{"formula": "Ge2SeO3", "sg": "P21, #4", "xc": "HSE06", "mean separation ⟨d⟩ between oxygen and its 2 closest neighbors [Å]": 1.750, "mean separation ⟨d⟩ between selenium and its 2 closest neighbors [Å]": 2.330}
{"formula": "As2SO", "sg": "P-1, #2", "xc": "rVV10", "mean separation ⟨d⟩ between oxygen and its 2 closest neighbors [Å]": 1.876}
{"formula": "Al6SO2Se6", "sg": "Imm2", "xc": "HSE06", "mean separation ⟨d⟩ between oxygen and its 2 closest neighbors [Å]": 1.694}
{"formula": "Mg4La4N4S3O", "sg": "Cm, #8", "xc": "r2SCAN", "mean separation ⟨d⟩ between oxygen and its 2 closest neighbors [Å]": 2.109, "mean separation ⟨d⟩ between sulfur and its 2 closest neighbors [Å]": 2.414}
{"formula": "Ti4N4SO", "sg": "Cm, #8", "xc": "r2SCAN", "mean separation ⟨d⟩ between oxygen and its 2 closest neighbors [Å]": 1.818, "mean separation ⟨d⟩ between sulfur and its 2 closest neighbors [Å]": 2.289}